optB88-vdW//r2SCAN+rVV10 predicts that the reaction [C4H9S]* + GaMe3 → Me* + [C4H9S]GaMe2 (GaMe3 = trimethylgallium) at a full inhibitor layer of butanethiol (bound by BuSH → C4H9S* + ½ H2; 5.6 per nm²) on bare TiN(100) (1.78 nm² cell) (remark: not checked against measurements; in the adsorbed product the ligand only bridges to the surface; the reference layer relaxed to a lower form) has an adsorbed-product state energy with respect to the isolated reactants of 1.23 eV.
optB88-vdW//r2SCAN+rVV10 predicts that the reaction C6H9* + H2 → BuCCH + H* at a full inhibitor layer of 1-hexyne (bound by BuCCH → C6H9* + ½ H2; 6.1 per nm²) on clean copper (111) surface (cell footprint 1.48 nm²) (remark: r2SCAN+rVV10 missed its lab check on layers' densities and losses) has an adsorbed-product state energy with respect to the isolated reactants of -0.10 eV, a reaction energy including product desorption, relative to the separated reactants of 1.50 eV, an annealed-surface reaction energy, separated reactants to separated products of 1.28 eV and a desorption energy of the gaseous by-product of 1.60 eV.
rev-vdW-DF2//r2SCAN+rVV10 gives the reaction RuO4 → RuO3* + O* at a full inhibitor layer of 1-octanethiol (bound by OctSH → C8H17S* + ½ H2; 5.7 per nm²), less one molecule per cell, on clean ruthenium (0001) surface (cell footprint 1.57 nm²) (remark: not checked against measurements; the reference layer relaxed to a lower form) an adsorbed-product state energy with respect to the isolated reactants of -3.93 eV.
rev-vdW-DF2//r2SCAN+rVV10 predicts that the reaction C2H5S* → C2H5* + S* at a full inhibitor layer of diethyl disulfide (bound by Et2S2 → 2 C2H5S*; 2.7 per nm²) on clean tungsten (110) surface (cell footprint 1.48 nm²) (remark: r2SCAN+rVV10 missed its lab check on layers' densities and losses; the products may lie far above their lowest places) has an energy of reaction to the adsorbed products of -0.71 eV.
optB88-vdW//r2SCAN+rVV10 gives the reaction SiMe2(nOct)(NMe2) → SiMe2(nOct)* + NMe2* (SiMe2(nOct)(NMe2) = (dimethylamino)dimethyl(octyl)silane) on amorphous HfO2 surface with an OH density of 6.7 nm⁻² (cell footprint 2.39 nm²) (remark: not checked against measurements; one patch of a glass that a learned potential made; other bonds change too) an adsorbed-product state energy with respect to the isolated reactants of -1.25 eV.
ωB97M-V//r2SCAN+rVV10 gives the reaction Ru(tmm)(CO)3 → Ru(tmm)(CO)2* + CO (Ru(tmm)(CO)3 = tricarbonyl(trimethylenemethane)ruthenium) on dimerized Si(100)-(2×1) slab bearing one NH2 per dimer along one side of the row and one H per dimer along the other (cell footprint 1.18 nm²) (remark: not checked against measurements) an adsorbed-product state energy with respect to the isolated reactants of 0.16 eV, a reaction energy including product desorption, relative to the separated reactants of 0.35 eV and a desorption energy of the gaseous by-product of 0.20 eV.
optB88-vdW//r2SCAN+rVV10 predicts that the reaction Cl* + HfCp(NMe2)3 → NMe2* + Hf(C5H5)Cl(NMe2)2 (HfCp(NMe2)3 = (cyclopentadienyl)tris(dimethylamido)hafnium) on β-Si3N4(0001) with 6.0 Cl and 6.0 NH per nm² (1.50 nm² cell) (remark: not checked against measurements) has an adsorbed-product state energy with respect to the isolated reactants of -1.38 eV, a reaction energy including product desorption, relative to the separated reactants of -0.77 eV and a desorption energy of the gaseous by-product of 0.61 eV.
rev-vdW-DF2//r2SCAN+rVV10 predicts that the reaction Ru(PhEt)(Et-chd) → Ru(PhEt)* + Et-chd (Ru(PhEt)(Et-chd) = (1-ethyl-1,4-cyclohexadiene)(ethylbenzene)ruthenium) on amorphous Al2O3 surface with 7.2 F atoms per nm² (cell footprint 1.11 nm²) (remark: not checked against measurements; one patch of a glass that a learned potential made; the slab has a lower form) has an adsorbed-product state energy with respect to the isolated reactants of 0.64 eV, a reaction energy including product desorption, relative to the separated reactants of 1.10 eV and a desorption energy of the gaseous by-product of 0.46 eV.
rev-vdW-DF2//r2SCAN+rVV10 gives the reaction MoCl5 → MoCl4* + Cl* at a full inhibitor layer of 3-hexyne (bound by hexyne + H* → C6H11*; 2.8 per nm²) on wurtzite CoO(0001) with 5.7 bridging OH per nm² (a model of native cobalt oxide) (cell footprint 1.40 nm²) (remark: not checked against measurements; its electronic state is in doubt; this method nearly closes the oxide's gap) an adsorbed-product state energy with respect to the isolated reactants of -0.56 eV.
HSE06-D3(BJ)//r2SCAN+rVV10 gives the reaction RuO4 → RuO4 (which only trades O with the surface, and is left with no bond to it) on α-cristobalite SiO2(101) at a coverage of 4.9 Cl nm⁻² (cell footprint 1.63 nm²) (remark: not checked against measurements; a product has no bond to the surface, and might desorb; other bonds change too) an adsorbed-product state energy with respect to the isolated reactants of -0.39 eV.
RPBE//r2SCAN+rVV10 predicts that the reaction N-H* + Hf(NMe2)4 → N-Hf(NMe2)3* + HNMe2 (Hf(NMe2)4 = tetrakis(dimethylamido)hafnium) on θ-TaN(0001) with a complete NH layer occupying the sites of the next N layer (cell footprint 0.89 nm²) (remark: not checked against measurements; its electronic state is in doubt) has a reaction energy including product desorption, relative to the separated reactants of 1.03 eV and an annealed-surface reaction energy, separated reactants to separated products of 0.89 eV.
rev-vdW-DF2//r2SCAN+rVV10 predicts that the reaction Hf(MeCp)2Me2 → Hf(MeCp)2Me* + Me* (Hf(MeCp)2Me2 = dimethylbis(methylcyclopentadienyl)hafnium) on amorphous MoO3 with an OH density of 4.1 nm⁻², as a model of native Mo oxide (cell footprint 1.46 nm²) (remark: not checked against measurements; one patch of a glass that a learned potential made) has an adsorbed-product state energy with respect to the isolated reactants of -1.60 eV.
rev-vdW-DF2//r2SCAN+rVV10 predicts that the reaction MoF6 → MoF4* + F* + F* at a full inhibitor layer of pyridine (bound by pyridine → C5H4N* + ½ H2; 4.6 per nm²) on bare Mo(110) (1.54 nm² cell) (remark: not checked against measurements; the inhibitors move aside, over an unknown barrier) has an adsorbed-product state energy with respect to the isolated reactants of -1.57 eV.
r2SCAN+rVV10 gives the reaction RuCp2 → Ru(C5H5)* + C5H5* (RuCp2 = bis(cyclopentadienyl)ruthenium) on (2×1)-reconstructed Si0.5Ge0.5(100) with each dimer atom capped by one H (cell footprint 1.22 nm²) (remark: not checked against measurements; one random arrangement of the alloy; other bonds change too) an energy change from isolated reactants to adsorbed products, surface annealed of 1.52 eV.
r2SCAN+rVV10 predicts that the reaction Hf(MeCp)2Me2 → Hf(MeCp)Me2* + MeCp* (Hf(MeCp)2Me2 = dimethylbis(methylcyclopentadienyl)hafnium) on clean cobalt (0001) surface (cell footprint 1.47 nm²) (remark: not checked against measurements) has an adsorbed-product state energy with respect to the isolated reactants of -2.32 eV.
RPBE//r2SCAN+rVV10 predicts that the reaction C4H9S* + H2 → BuSH + H* at a full inhibitor layer of butanethiol (bound by BuSH + OH* → C4H9S* + H2O; 3.8 per nm²) on disordered RuO2 layer on Ru(0001), with 3.8 OH per nm² (a model of ruthenium's native oxide) (1.57 nm² cell) (remark: r2SCAN+rVV10 missed its lab check on layers' densities and losses; its electronic state is in doubt; one patch of a glass that a learned potential made) has an annealed-surface reaction energy, separated reactants to separated products of -0.32 eV.